| formula | space group | system | method | V/N [Å^3/atom] |
|---|---|---|---|---|
| In2NP | No. 156 | P = 1.5 GPa | r2SCAN+D4 | 19.8 |
| Pd7Au | No. 12 | - | r²SCAN | 15.3 |